PBEsol + Landauer transport predicts that substitutional Co on the Sc sublattice at the Σ11 (113)[1-10] symmetric tilt boundary in L12 Al3Sc (1.81 solute atoms per nm²) (remark: the same calculation in r2SCAN missed its lab check on pure metals' clean boundaries; the functionals differ widely on the added resistance; what a magnetic solute adds depends strongly on the functional; the functionals differ on the solute's moment; may not be converged; its magnetic state is unsure) has a specific resistance of the spin-up channel of 3.63 fΩ m² and a specific resistance of the spin-down channel of 3.63 fΩ m².